Relaxed structures from a DFT study of the reaction W(CO)6 → W(CO)5* + CO (neutral ligand's displacement) on hydroxylated α-Al2O3(0001), with 15.3 bridging OH per nm²

They can include metastable forms and reference structures, such as a clean host or a free molecule. Learned potentials proposed many of the starting structures, and made any amorphous part.

A slab (Al49C6H21O90W), relaxed in r2SCAN+rVV10 with the first 35 atoms held:
167
Lattice="12.5758 0 0 -6.2879 10.891 0 0 0 25" pbc="T T F"
Al 0.001 0 6
Al 8.085 1.556 6
Al 3.594 3.112 6
Al -0.897 4.668 6
Al 7.187 6.224 6
Al 2.696 7.78 6
Al -1.796 9.335 6
O 11.002 0.59 6.137
O 1.299 1.069 6.137
O 3.871 1.453 6.137
O 6.511 2.146 6.137
O 9.383 2.625 6.137
O -0.621 3.009 6.137
O 2.019 3.702 6.137
O 4.892 4.181 6.137
O 7.464 4.565 6.137
O -2.472 5.258 6.137
O 0.401 5.737 6.137
O 2.972 6.121 6.137
O 5.612 6.814 6.137
O -4.091 7.293 6.137
O -1.519 7.677 6.137
O 1.121 8.369 6.137
O 3.994 8.848 6.137
O 6.565 9.233 6.137
O -3.37 9.925 6.137
O -0.498 10.404 6.137
O 2.074 10.789 6.137
Al 5.391 1.038 7.002
Al 0.899 2.594 7.002
Al 8.984 4.149 7.002
Al 4.492 5.705 7.002
Al 0.001 7.261 7.002
Al -4.491 8.817 7.002
Al 3.594 10.373 7.002
Al 2.695 0.519 7.281
Al 10.78 2.075 7.281
Al 6.289 3.631 7.281
Al 1.797 5.187 7.281
Al -2.694 6.743 7.281
Al 5.39 8.298 7.281
Al 0.899 9.854 7.28
O 4.275 0.065 8.28
O 6.788 0.559 8.277
O 9.598 0.933 8.279
O -0.216 1.621 8.28
O 2.297 2.115 8.279
O 5.106 2.489 8.279
O 7.869 3.177 8.28
O 10.382 3.671 8.277
O 0.615 4.044 8.279
O 3.377 4.733 8.281
O 5.89 5.227 8.278
O 8.699 5.601 8.279
O -1.115 6.289 8.28
O 1.399 6.783 8.278
O 4.208 7.156 8.279
O 6.97 7.844 8.281
O -3.093 8.338 8.278
O -0.284 8.712 8.278
O 2.478 9.401 8.279
O 4.992 9.894 8.278
O -4.775 10.268 8.279
Al 8.085 1.554 9.15
Al 2.696 7.778 9.149
Al 3.594 3.11 9.152
Al -0.897 4.666 9.15
Al 7.188 6.222 9.152
Al -1.795 9.334 9.15
Al -6.287 10.89 9.151
Al 5.387 1.038 9.611
Al 0.896 2.594 9.612
Al 8.98 4.149 9.611
Al 4.488 5.705 9.611
Al -0.003 7.261 9.611
Al -4.494 8.817 9.612
Al 3.591 10.374 9.611
O 8.36 0.12 10.463
O 11.186 0.478 10.467
O 1.112 0.965 10.467
O 3.867 1.676 10.462
O 6.696 2.033 10.464
O 9.197 2.52 10.465
O -0.624 3.232 10.462
O 2.203 3.59 10.472
O 4.703 4.077 10.467
O 7.462 4.788 10.462
O -2.289 5.145 10.467
O 0.213 5.631 10.463
O 2.97 6.343 10.465
O 5.795 6.7 10.47
O 8.297 7.188 10.467
O -1.521 7.9 10.463
O 1.304 8.258 10.466
O 3.806 8.744 10.463
O 6.563 9.456 10.464
O -3.187 9.813 10.468
O -0.685 10.3 10.466
Al 2.695 0.518 11.385
Al 10.781 2.073 11.386
Al 6.288 3.628 11.383
Al 1.795 5.184 11.388
Al -2.694 6.741 11.385
Al 5.39 8.295 11.386
Al 0.899 9.852 11.386
Al 12.553 0.019 11.723
Al 8.063 1.576 11.72
Al 3.573 3.133 11.727
Al -0.921 4.687 11.72
Al 7.163 6.242 11.725
Al 2.673 7.799 11.717
Al -1.82 9.355 11.721
O 6.94 0.442 12.611
H 4.822 0.602 12.643
O 9.603 1.099 12.568
O -0.423 1.54 12.629
O 2.451 1.999 12.616
O 5.117 2.65 12.556
O 7.662 3.097 12.626
O -2.045 3.554 12.61
H 8.416 3.711 12.647
O 0.619 4.213 12.567
O 3.172 4.655 12.641
O 6.042 5.107 12.613
O 8.706 5.766 12.567
O -1.322 6.208 12.627
O 1.541 6.669 12.599
H -0.567 6.821 12.65
O 4.21 7.325 12.573
O 6.761 7.763 12.63
O -2.942 8.222 12.611
O -0.278 8.88 12.569
O 2.273 9.318 12.63
O 5.138 9.777 12.607
H 3.026 9.934 12.649
O -4.768 10.434 12.567
O -2.219 10.877 12.628
H 0.329 2.156 12.651
H 3.925 5.271 12.654
H 7.512 8.38 12.652
H 7.344 0.157 13.434
H 2.86 1.701 13.432
H -1.643 3.27 13.435
H 6.446 4.796 13.426
H 1.92 6.379 13.431
H -2.538 7.932 13.432
H 5.515 9.503 13.446
H 9.77 1.364 13.472
H 5.311 2.876 13.465
H 0.768 4.483 13.473
H 8.878 6.026 13.471
H 4.366 7.662 13.454
H -0.117 9.154 13.471
H -4.604 10.695 13.473
O 5.465 3.759 15.446
O 1.197 5.308 15.502
O 4.726 8.277 15.548
C 4.86 4.49 16.084
C 2.141 5.479 16.126
C 4.388 7.368 16.154
W 3.803 5.765 17.282
C 3.245 4.175 18.449
C 5.463 6.013 18.459
C 2.742 7.033 18.496
O 2.945 3.287 19.101
O 6.389 6.141 19.115
O 2.153 7.742 19.169

A slab (Al49C6H21O90W), relaxed in r2SCAN+rVV10 with the first 35 atoms held:
167
Lattice="12.5758 0 0 -6.2879 10.891 0 0 0 25" pbc="T T F"
Al 0.001 0 6
Al 8.085 1.556 6
Al 3.594 3.112 6
Al -0.897 4.668 6
Al 7.187 6.224 6
Al 2.696 7.78 6
Al -1.796 9.335 6
O 11.002 0.59 6.137
O 1.299 1.069 6.137
O 3.871 1.453 6.137
O 6.511 2.146 6.137
O 9.383 2.625 6.137
O -0.621 3.009 6.137
O 2.019 3.702 6.137
O 4.892 4.181 6.137
O 7.464 4.565 6.137
O -2.472 5.258 6.137
O 0.401 5.737 6.137
O 2.972 6.121 6.137
O 5.612 6.814 6.137
O -4.091 7.293 6.137
O -1.519 7.677 6.137
O 1.121 8.369 6.137
O 3.994 8.848 6.137
O 6.565 9.233 6.137
O -3.37 9.925 6.137
O -0.498 10.404 6.137
O 2.074 10.789 6.137
Al 5.391 1.038 7.002
Al 0.899 2.594 7.002
Al 8.984 4.149 7.002
Al 4.492 5.705 7.002
Al 0.001 7.261 7.002
Al -4.491 8.817 7.002
Al 3.594 10.373 7.002
Al 2.695 0.519 7.28
Al 10.78 2.075 7.281
Al 6.289 3.631 7.281
Al 1.797 5.187 7.281
Al -2.694 6.743 7.281
Al 5.39 8.298 7.281
Al 0.899 9.854 7.28
O 4.275 0.066 8.279
O 6.789 0.56 8.277
O 9.598 0.933 8.279
O -0.216 1.621 8.28
O 2.297 2.115 8.277
O 5.106 2.489 8.279
O 7.868 3.177 8.281
O 10.381 3.671 8.278
O 0.615 4.045 8.279
O 3.378 4.733 8.28
O 5.891 5.227 8.278
O 8.7 5.601 8.279
O -1.115 6.288 8.281
O 1.399 6.783 8.278
O 4.208 7.156 8.279
O 6.97 7.845 8.28
O -3.092 8.338 8.277
O -0.283 8.712 8.279
O 2.478 9.4 8.281
O 4.992 9.894 8.278
O -4.775 10.268 8.279
Al 3.594 3.11 9.15
Al -1.795 9.335 9.149
Al 8.086 1.555 9.15
Al -0.897 4.666 9.152
Al 7.188 6.222 9.151
Al 2.696 7.778 9.152
Al -6.287 10.89 9.151
Al 5.387 1.039 9.61
Al 0.896 2.594 9.611
Al 8.981 4.151 9.612
Al 4.49 5.706 9.611
Al -0.004 7.261 9.611
Al -4.494 8.817 9.611
Al 3.591 10.373 9.611
O 8.36 0.121 10.464
O 11.185 0.478 10.467
O 1.112 0.965 10.466
O 3.869 1.677 10.464
O 6.694 2.034 10.469
O 9.196 2.521 10.466
O -0.625 3.232 10.459
O 2.207 3.589 10.463
O 4.706 4.077 10.467
O 7.463 4.789 10.465
O -2.288 5.146 10.471
O 0.213 5.633 10.466
O 2.97 6.343 10.463
O 5.797 6.701 10.466
O 8.299 7.188 10.467
O -1.521 7.9 10.463
O 1.303 8.255 10.472
O 3.805 8.743 10.465
O 6.562 9.455 10.463
O -3.187 9.814 10.465
O -0.684 10.301 10.462
Al 2.695 0.518 11.386
Al 10.781 2.073 11.384
Al 6.29 3.63 11.386
Al 1.797 5.184 11.38
Al -2.692 6.742 11.392
Al 5.39 8.295 11.386
Al 0.899 9.853 11.384
Al 12.552 0.018 11.723
Al 8.063 1.577 11.722
Al 3.572 3.131 11.721
Al -0.918 4.688 11.725
Al 7.165 6.245 11.722
Al 2.672 7.798 11.725
Al -1.82 9.355 11.716
O 0.629 4.204 12.545
O 6.941 0.443 12.614
H 4.82 0.602 12.647
O 9.604 1.101 12.569
O -0.422 1.54 12.627
O 2.446 2.001 12.61
H 0.333 2.152 12.64
O 5.113 2.654 12.567
O 7.662 3.098 12.629
O -2.04 3.553 12.613
O 3.173 4.655 12.629
O 6.041 5.111 12.611
H 3.929 5.266 12.643
O 8.705 5.768 12.572
O -1.319 6.207 12.634
O 1.555 6.663 12.624
O 4.216 7.319 12.562
O 6.762 7.765 12.628
O -2.942 8.223 12.607
H 7.513 8.382 12.65
O -0.277 8.884 12.563
O 2.271 9.321 12.631
O 5.135 9.778 12.605
O -4.769 10.434 12.566
O -2.219 10.876 12.627
H 8.414 3.714 12.651
H -0.567 6.823 12.659
H 3.029 9.93 12.651
H 7.357 0.151 13.429
H 2.839 1.715 13.438
H -1.636 3.263 13.435
H 6.442 4.824 13.434
H 1.987 6.331 13.415
H -2.551 7.963 13.445
H 5.505 9.498 13.446
H 9.772 1.368 13.472
H 5.281 2.914 13.472
H 0.831 4.367 13.465
H 8.87 6.042 13.474
H 4.386 7.589 13.464
H -0.151 9.194 13.458
H -4.6 10.686 13.473
O -1.155 8.207 15.4
O 3.603 8.383 15.4
O 1.257 4.408 15.582
C -0.263 7.833 16.01
C 2.733 7.945 15.997
C 1.274 5.399 16.153
W 1.265 7.158 17.194
C 1.211 8.928 18.227
C 2.739 6.451 18.428
C -0.12 6.373 18.48
O 1.172 9.919 18.793
O 3.552 6.048 19.122
O -0.882 5.934 19.209

A slab (Al49C6H21O90W), relaxed in r2SCAN+rVV10 with the first 35 atoms held:
167
Lattice="12.5758 0 0 -6.2879 10.891 0 0 0 25" pbc="T T F"
Al 0.001 0 6
Al 8.085 1.556 6
Al 3.594 3.112 6
Al -0.897 4.668 6
Al 7.187 6.224 6
Al 2.696 7.78 6
Al -1.796 9.335 6
O 11.002 0.59 6.137
O 1.299 1.069 6.137
O 3.871 1.453 6.137
O 6.511 2.146 6.137
O 9.383 2.625 6.137
O -0.621 3.009 6.137
O 2.019 3.702 6.137
O 4.892 4.181 6.137
O 7.464 4.565 6.137
O -2.472 5.258 6.137
O 0.401 5.737 6.137
O 2.972 6.121 6.137
O 5.612 6.814 6.137
O -4.091 7.293 6.137
O -1.519 7.677 6.137
O 1.121 8.369 6.137
O 3.994 8.848 6.137
O 6.565 9.233 6.137
O -3.37 9.925 6.137
O -0.498 10.404 6.137
O 2.074 10.789 6.137
Al 5.391 1.038 7.002
Al 0.899 2.594 7.002
Al 8.984 4.149 7.002
Al 4.492 5.705 7.002
Al 0.001 7.261 7.002
Al -4.491 8.817 7.002
Al 3.594 10.373 7.002
Al 2.695 0.519 7.281
Al 10.78 2.075 7.281
Al 6.289 3.631 7.281
Al 1.797 5.187 7.281
Al -2.694 6.743 7.281
Al 5.39 8.298 7.281
Al 0.899 9.854 7.28
O 4.275 0.065 8.28
O 6.789 0.558 8.277
O 9.598 0.933 8.278
O -0.216 1.621 8.28
O 2.297 2.116 8.279
O 5.106 2.489 8.279
O 7.869 3.177 8.279
O 10.382 3.671 8.278
O 0.616 4.045 8.279
O 3.377 4.732 8.281
O 5.89 5.227 8.279
O 8.699 5.601 8.279
O -1.115 6.289 8.28
O 1.399 6.782 8.277
O 4.208 7.156 8.279
O 6.97 7.844 8.281
O -3.093 8.338 8.278
O -0.284 8.712 8.278
O 2.479 9.4 8.279
O 4.992 9.894 8.278
O -4.775 10.268 8.279
Al 8.086 1.554 9.149
Al 2.696 7.778 9.149
Al 0.001 -0.001 9.151
Al 3.595 3.11 9.152
Al -0.896 4.666 9.15
Al 7.187 6.222 9.152
Al -1.796 9.334 9.151
Al 5.387 1.038 9.61
Al 0.897 2.595 9.612
Al 8.98 4.15 9.611
Al 4.488 5.706 9.612
Al -0.003 7.261 9.611
Al -4.495 8.817 9.612
Al 3.591 10.373 9.611
O 8.36 0.12 10.462
O 11.186 0.477 10.467
O 1.112 0.965 10.465
O 3.868 1.677 10.461
O 6.697 2.033 10.462
O 9.198 2.52 10.464
O -0.622 3.233 10.464
O 2.203 3.59 10.474
O 4.703 4.077 10.468
O 7.461 4.788 10.462
O -2.289 5.145 10.468
O 0.213 5.631 10.465
O 2.97 6.342 10.465
O 5.794 6.701 10.47
O 8.297 7.187 10.467
O -1.522 7.9 10.464
O 1.304 8.259 10.463
O 3.807 8.743 10.464
O 6.563 9.455 10.465
O -3.188 9.813 10.468
O -0.686 10.3 10.466
Al 2.695 0.518 11.383
Al 10.781 2.073 11.386
Al 6.29 3.628 11.382
Al 1.797 5.185 11.39
Al -2.695 6.741 11.386
Al 5.39 8.295 11.389
Al 0.899 9.853 11.384
Al 12.553 0.019 11.721
Al 8.063 1.576 11.719
Al 3.575 3.133 11.727
Al -0.922 4.687 11.72
Al 7.162 6.241 11.725
Al 2.671 7.8 11.716
Al -1.82 9.355 11.722
O 6.939 0.443 12.609
H 4.824 0.601 12.641
O 9.604 1.098 12.566
O -0.425 1.539 12.627
O 2.452 1.997 12.61
O 5.12 2.647 12.555
O 7.662 3.096 12.623
O -2.044 3.554 12.611
H 8.414 3.711 12.649
O 0.618 4.212 12.571
O 3.171 4.651 12.647
O 6.039 5.107 12.61
O 8.706 5.765 12.567
O -1.321 6.209 12.629
O 1.54 6.669 12.596
H -0.568 6.824 12.643
O 4.209 7.325 12.57
O 6.763 7.764 12.631
O -2.943 8.222 12.611
O -0.278 8.879 12.567
O 2.27 9.32 12.625
O 5.141 9.777 12.611
H 3.023 9.934 12.649
O -4.769 10.437 12.57
O -2.218 10.878 12.628
H 0.328 2.154 12.662
H 3.923 5.268 12.66
H 7.516 8.378 12.651
H 7.34 0.156 13.433
H 2.856 1.69 13.425
H -1.639 3.263 13.432
H 6.429 4.808 13.435
H 1.924 6.424 13.44
H -2.545 7.934 13.435
H 5.54 9.492 13.436
H 9.771 1.36 13.471
H 5.337 2.866 13.46
H 0.768 4.497 13.471
H 8.873 6.018 13.474
H 4.347 7.611 13.473
H -0.106 9.139 13.471
H -4.614 10.712 13.473
O 1.237 2.643 15.397
O 5.739 3.61 15.479
O 2.827 6.962 15.456
C 1.952 3.265 16.033
C 4.818 3.868 16.108
C 2.946 6.019 16.094
W 3.198 4.353 17.249
C 3.5 2.679 18.393
C 1.573 4.869 18.39
C 4.404 5.422 18.512
O 3.679 1.745 19.026
O 0.668 5.158 19.023
O 5.072 6.017 19.222

A slab (Al49C6H21O90W), relaxed in r2SCAN+rVV10 with the first 35 atoms held:
167
Lattice="12.5758 0 0 -6.2879 10.891 0 0 0 25" pbc="T T F"
Al 0.001 0 6
Al 8.085 1.556 6
Al 3.594 3.112 6
Al -0.897 4.668 6
Al 7.187 6.224 6
Al 2.696 7.78 6
Al -1.796 9.335 6
O 11.002 0.59 6.137
O 1.299 1.069 6.137
O 3.871 1.453 6.137
O 6.511 2.146 6.137
O 9.383 2.625 6.137
O -0.621 3.009 6.137
O 2.019 3.702 6.137
O 4.892 4.181 6.137
O 7.464 4.565 6.137
O -2.472 5.258 6.137
O 0.401 5.737 6.137
O 2.972 6.121 6.137
O 5.612 6.814 6.137
O -4.091 7.293 6.137
O -1.519 7.677 6.137
O 1.121 8.369 6.137
O 3.994 8.848 6.137
O 6.565 9.233 6.137
O -3.37 9.925 6.137
O -0.498 10.404 6.137
O 2.074 10.788 6.137
Al 5.39 1.038 7.002
Al 0.899 2.594 7.002
Al 8.984 4.149 7.002
Al 4.492 5.705 7.002
Al 0.001 7.261 7.002
Al -4.49 8.817 7.002
Al 3.594 10.373 7.002
Al 2.695 0.519 7.281
Al 10.78 2.075 7.281
Al 6.289 3.631 7.281
Al 1.797 5.187 7.281
Al -2.694 6.743 7.281
Al 5.39 8.299 7.281
Al 0.899 9.854 7.281
O 4.275 0.066 8.28
O 6.789 0.559 8.278
O 9.597 0.933 8.279
O -0.216 1.621 8.281
O 2.297 2.115 8.278
O 5.106 2.489 8.279
O 7.869 3.177 8.281
O 10.382 3.671 8.278
O 0.615 4.045 8.279
O 3.377 4.733 8.28
O 5.891 5.226 8.277
O 8.7 5.6 8.279
O -1.115 6.289 8.28
O 1.399 6.783 8.279
O 4.208 7.156 8.279
O 6.971 7.845 8.28
O -3.092 8.339 8.278
O -0.283 8.712 8.279
O 2.478 9.4 8.282
O 4.992 9.894 8.278
O -4.775 10.268 8.278
Al -1.795 9.335 9.149
Al 8.085 1.555 9.151
Al 3.594 3.11 9.151
Al -0.897 4.666 9.151
Al 7.188 6.222 9.15
Al 2.696 7.778 9.153
Al -6.287 10.89 9.151
Al 5.387 1.038 9.611
Al 0.895 2.594 9.612
Al 8.981 4.15 9.612
Al 4.489 5.706 9.611
Al -0.002 7.263 9.612
Al -4.494 8.817 9.611
Al 3.59 10.374 9.612
O 8.36 0.119 10.466
O 11.185 0.478 10.468
O 1.112 0.964 10.466
O 3.868 1.677 10.463
O 6.695 2.035 10.466
O 9.197 2.52 10.467
O -0.623 3.232 10.463
O 2.203 3.59 10.467
O 4.705 4.077 10.466
O 7.463 4.788 10.464
O -2.288 5.145 10.47
O 0.213 5.633 10.465
O 2.97 6.344 10.462
O 5.798 6.7 10.464
O 8.299 7.188 10.465
O -1.521 7.9 10.463
O 1.303 8.256 10.475
O 3.805 8.744 10.466
O 6.563 9.456 10.462
O -3.188 9.813 10.466
O -0.685 10.299 10.463
Al 2.695 0.518 11.386
Al 10.781 2.073 11.387
Al 6.289 3.629 11.385
Al 1.796 5.185 11.382
Al -2.693 6.741 11.386
Al 5.391 8.296 11.383
Al 0.897 9.851 11.392
Al 12.553 0.018 11.723
Al 8.063 1.575 11.721
Al 3.57 3.132 11.722
Al -0.918 4.688 11.724
Al 7.165 6.244 11.721
Al 2.675 7.8 11.726
Al -1.821 9.355 11.717
O 6.931 0.446 12.601
H 4.822 0.599 12.646
O 9.603 1.1 12.571
O -0.423 1.541 12.629
O 2.447 1.999 12.61
H 0.331 2.155 12.65
O 5.112 2.656 12.567
O 7.662 3.096 12.63
O -2.042 3.554 12.613
H 8.415 3.711 12.65
O 0.623 4.213 12.565
O 3.173 4.656 12.629
O 6.042 5.11 12.611
H 3.93 5.268 12.64
O 8.706 5.766 12.568
O -1.32 6.21 12.631
O 1.556 6.665 12.617
O 4.22 7.316 12.559
O 6.762 7.764 12.626
O -2.944 8.222 12.609
O -0.283 8.883 12.574
O 2.273 9.319 12.641
O 5.138 9.777 12.604
O -4.769 10.433 12.566
O -2.22 10.876 12.627
H -0.568 6.825 12.657
H 7.512 8.381 12.651
H 3.025 9.936 12.654
H 7.29 0.177 13.449
H 2.844 1.712 13.436
H -1.636 3.268 13.435
H 6.447 4.82 13.432
H 1.986 6.333 13.41
H -2.538 7.937 13.432
H 5.509 9.493 13.442
H 9.766 1.377 13.472
H 5.279 2.917 13.472
H 0.784 4.471 13.472
H 8.871 6.034 13.472
H 4.424 7.571 13.458
H -0.155 9.212 13.464
H -4.602 10.688 13.473
O 1.061 5.397 15.538
O 4.565 8.429 15.478
O 0.331 9.924 15.463
C 1.403 6.302 16.146
C 3.633 8.225 16.11
C 0.926 9.183 16.101
W 1.99 7.903 17.283
C 3.08 6.646 18.483
C 0.347 7.633 18.479
C 2.549 9.487 18.454
O -0.567 7.495 19.149
O 2.853 10.373 19.107
O 3.69 5.955 19.158

A slab (Al49C5H21O89W), relaxed in r2SCAN+rVV10 with the first 35 atoms held:
165
Lattice="12.5758 0 0 -6.2879 10.891 0 0 0 25" pbc="T T F"
Al 0.001 0 6
Al 8.085 1.556 6
Al 3.594 3.112 6
Al -0.897 4.668 6
Al 7.187 6.224 6
Al 2.696 7.78 6
Al -1.796 9.335 6
O 11.002 0.59 6.137
O 1.299 1.069 6.137
O 3.871 1.453 6.137
O 6.511 2.146 6.137
O 9.383 2.625 6.137
O -0.621 3.009 6.137
O 2.019 3.702 6.137
O 4.892 4.181 6.137
O 7.464 4.565 6.137
O -2.472 5.258 6.137
O 0.401 5.737 6.137
O 2.972 6.121 6.137
O 5.612 6.814 6.137
O -4.091 7.293 6.137
O -1.519 7.677 6.137
O 1.121 8.369 6.137
O 3.994 8.848 6.137
O 6.565 9.233 6.137
O -3.37 9.925 6.137
O -0.498 10.404 6.137
O 2.074 10.789 6.137
Al 5.391 1.038 7.002
Al 0.899 2.594 7.002
Al 8.984 4.149 7.002
Al 4.492 5.705 7.002
Al 0.001 7.261 7.002
Al -4.491 8.817 7.002
Al 3.594 10.373 7.002
Al 2.695 0.519 7.282
Al 10.78 2.074 7.281
Al 6.29 3.631 7.281
Al 1.797 5.187 7.281
Al -2.695 6.743 7.28
Al 5.391 8.299 7.281
Al 0.899 9.855 7.279
O 4.275 0.066 8.279
O 6.788 0.558 8.274
O 9.598 0.932 8.277
O -0.215 1.623 8.28
O 2.296 2.122 8.286
O 5.108 2.492 8.282
O 7.871 3.177 8.277
O 10.383 3.67 8.276
O 0.62 4.045 8.285
O 3.376 4.729 8.288
O 5.887 5.223 8.282
O 8.698 5.6 8.276
O -1.115 6.289 8.276
O 1.401 6.781 8.277
O 4.205 7.153 8.28
O 6.969 7.843 8.279
O -3.093 8.338 8.276
O -0.285 8.712 8.277
O 2.479 9.401 8.275
O 4.993 9.894 8.276
O -4.775 10.269 8.277
Al 8.086 1.553 9.149
Al -0.9 4.667 9.147
Al 2.694 7.782 9.145
Al 0.001 0 9.151
Al 3.598 3.108 9.157
Al 7.188 6.221 9.153
Al -1.798 9.334 9.15
Al 5.392 1.036 9.611
Al 0.897 2.597 9.618
Al 8.98 4.146 9.61
Al 4.49 5.705 9.613
Al -0.007 7.267 9.607
Al -4.495 8.814 9.611
Al 3.592 10.374 9.61
O 8.36 0.117 10.461
O 11.188 0.476 10.463
O 1.115 0.967 10.465
O 3.863 1.676 10.452
O 6.706 2.033 10.451
O 9.202 2.517 10.464
O -0.621 3.234 10.464
O 2.208 3.601 10.513
O 4.69 4.082 10.496
O 7.461 4.787 10.459
O -2.292 5.143 10.463
O 0.205 5.634 10.453
O 2.975 6.324 10.479
O 5.796 6.699 10.465
O 8.298 7.184 10.463
O -1.524 7.898 10.46
O 1.31 8.257 10.454
O 3.809 8.738 10.455
O 6.564 9.457 10.459
O -3.188 9.81 10.463
O -0.684 10.297 10.464
Al 2.695 0.509 11.378
Al 10.782 2.069 11.392
Al 6.303 3.63 11.381
Al 1.764 5.199 11.375
Al -2.698 6.738 11.392
Al 5.396 8.296 11.386
Al 0.9 9.85 11.388
Al 12.554 0.017 11.723
Al 8.069 1.572 11.719
Al 3.589 3.111 11.738
Al -0.932 4.683 11.716
Al 7.163 6.243 11.728
Al 2.682 7.805 11.711
Al -1.819 9.344 11.723
O 5.148 2.64 12.515
O 6.931 0.448 12.604
H 4.847 0.568 12.616
O 9.605 1.094 12.564
O -0.428 1.537 12.618
O 2.474 1.986 12.621
O 7.662 3.093 12.62
O -2.046 3.552 12.609
O 0.62 4.232 12.572
O 6.028 5.111 12.599
O 8.703 5.762 12.566
O -1.324 6.205 12.619
O 1.546 6.668 12.56
H -0.581 6.831 12.643
O 4.213 7.328 12.565
O 6.763 7.766 12.617
O -2.949 8.22 12.602
O -0.274 8.873 12.56
O 2.27 9.318 12.62
O 5.139 9.776 12.604
O -4.767 10.442 12.568
O -2.214 10.871 12.618
H 0.32 2.153 12.672
H 8.415 3.707 12.662
H 3.98 5.242 12.69
H 7.515 8.381 12.653
H 3.019 9.937 12.654
O 3.22 4.629 12.793
H 7.294 0.174 13.45
H 2.895 1.641 13.413
H 5.48 2.571 13.407
H 6.368 4.82 13.449
H 1.851 6.455 13.448
H 5.51 9.509 13.449
H 9.781 1.318 13.477
H -1.677 3.281 13.453
H 0.708 4.566 13.468
H 8.871 5.992 13.479
H 4.375 7.651 13.451
H -2.596 7.956 13.455
H -0.1 9.08 13.479
H -4.625 10.696 13.48
W 3.043 4.551 15.147
C 1.702 3.011 15.201
C 4.376 6.08 15.302
O 0.962 2.151 15.37
C 4.552 3.217 15.382
C 1.511 5.858 15.443
O 5.106 6.944 15.507
O 5.382 2.471 15.668
O 0.672 6.561 15.8
C 3.004 4.505 17.106
O 2.988 4.48 18.259

A slab (Al49C5H21O89W), relaxed in r2SCAN+rVV10 with the first 35 atoms held:
165
Lattice="12.5758 0 0 -6.2879 10.891 0 0 0 25" pbc="T T F"
Al 0.001 0 6
Al 8.085 1.556 6
Al 3.594 3.112 6
Al -0.897 4.668 6
Al 7.187 6.224 6
Al 2.696 7.78 6
Al -1.796 9.335 6
O 11.002 0.59 6.137
O 1.299 1.069 6.137
O 3.871 1.453 6.137
O 6.511 2.146 6.137
O 9.383 2.625 6.137
O -0.621 3.009 6.137
O 2.019 3.702 6.137
O 4.892 4.181 6.137
O 7.464 4.565 6.137
O -2.472 5.258 6.137
O 0.401 5.737 6.137
O 2.972 6.121 6.137
O 5.612 6.814 6.137
O -4.091 7.293 6.137
O -1.519 7.677 6.137
O 1.121 8.369 6.137
O 3.994 8.848 6.137
O 6.565 9.233 6.137
O -3.37 9.925 6.137
O -0.498 10.404 6.137
O 2.074 10.789 6.137
Al 5.391 1.038 7.002
Al 0.899 2.594 7.002
Al 8.984 4.149 7.002
Al 4.492 5.705 7.002
Al 0.001 7.261 7.002
Al -4.491 8.817 7.002
Al 3.594 10.373 7.002
Al 2.696 0.517 7.279
Al 10.778 2.074 7.28
Al 6.291 3.631 7.281
Al 1.797 5.188 7.28
Al -2.695 6.743 7.28
Al 5.391 8.298 7.283
Al 0.9 9.856 7.282
O 4.278 0.067 8.278
O 6.79 0.561 8.277
O 9.599 0.934 8.277
O -0.215 1.619 8.28
O 2.298 2.112 8.272
O 5.108 2.489 8.276
O 7.87 3.178 8.28
O 10.383 3.669 8.275
O 0.615 4.045 8.278
O 3.374 4.735 8.288
O 5.889 5.226 8.276
O 8.7 5.6 8.277
O -1.112 6.29 8.278
O 1.403 6.787 8.285
O 4.201 7.152 8.29
O 6.97 7.844 8.276
O -3.091 8.339 8.275
O -0.28 8.713 8.283
O 2.474 9.402 8.286
O 4.99 9.893 8.277
O -4.775 10.268 8.275
Al 3.6 3.102 9.143
Al -0.902 4.666 9.143
Al 8.089 1.557 9.154
Al 7.188 6.223 9.151
Al 2.694 7.788 9.169
Al -1.797 9.338 9.151
Al 6.289 10.883 9.153
Al 5.395 1.037 9.613
Al 0.888 2.575 9.599
Al 8.981 4.151 9.614
Al 4.493 5.708 9.612
Al -0.004 7.275 9.609
Al -4.49 8.818 9.61
Al 3.592 10.377 9.616
O 2.208 3.566 10.445
O 8.359 0.128 10.459
O 11.189 0.483 10.466
O 1.116 0.96 10.462
O 3.873 1.674 10.462
O 6.697 2.04 10.465
O 9.203 2.525 10.469
O -0.613 3.24 10.461
O 4.702 4.075 10.467
O 7.461 4.79 10.463
O -2.282 5.148 10.46
O 0.226 5.646 10.456
O 2.949 6.342 10.502
O 5.799 6.703 10.456
O 8.3 7.185 10.458
O -1.523 7.902 10.459
O 1.302 8.242 10.506
O 3.805 8.739 10.463
O 6.566 9.458 10.456
O -3.183 9.817 10.458
O -0.679 10.299 10.464
Al 1.793 5.13 11.284
Al 2.7 0.513 11.392
Al 10.787 2.08 11.4
Al 6.295 3.632 11.393
Al -2.699 6.744 11.391
Al 5.402 8.305 11.381
Al 0.904 9.867 11.394
Al 12.559 0.025 11.726
Al 8.067 1.584 11.729
Al 3.581 3.115 11.719
Al -0.915 4.696 11.715
Al 7.168 6.248 11.723
Al -1.816 9.352 11.719
Al 2.684 7.814 11.772
O 0.658 4.279 12.533
O 4.253 7.334 12.543
O 6.93 0.456 12.604
O 9.609 1.112 12.568
O -0.414 1.548 12.622
O 2.439 2.012 12.598
O 5.114 2.666 12.569
O 7.658 3.106 12.625
O -2.023 3.568 12.612
O 3.188 4.686 12.588
O 6.021 5.124 12.593
H 3.997 5.232 12.558
O 8.706 5.768 12.567
O -1.316 6.218 12.598
H -0.607 6.879 12.632
O 6.772 7.772 12.614
O -2.955 8.229 12.585
H 7.53 8.38 12.642
O -0.268 8.872 12.565
O 2.289 9.361 12.598
O 5.142 9.788 12.595
H 3.034 9.985 12.633
O -4.762 10.441 12.562
O -2.215 10.874 12.621
H 4.827 0.595 12.65
H 0.348 2.149 12.664
H 8.403 3.729 12.663
O 1.691 6.732 12.94
H 2.347 6.052 13.2
H 0.801 4.581 13.432
H 5.484 9.515 13.449
H 7.273 0.217 13.469
H 9.77 1.314 13.49
H 2.768 1.753 13.461
H 5.304 2.856 13.487
H -1.661 3.296 13.459
H 6.342 4.88 13.464
H 8.883 6.004 13.479
H 4.488 7.482 13.458
H -2.672 8.002 13.475
H -0.142 9.148 13.474
H -4.586 10.641 13.481
C -0.665 7.309 15.225
W 1.345 7.024 15.258
O -1.797 7.49 15.346
C 1.635 9.042 15.275
O 1.754 10.175 15.441
C 3.34 6.7 15.513
C 1.02 5.043 15.572
O 4.454 6.519 15.737
O 0.823 3.951 15.882
C 1.205 7.191 17.205
O 1.129 7.286 18.353
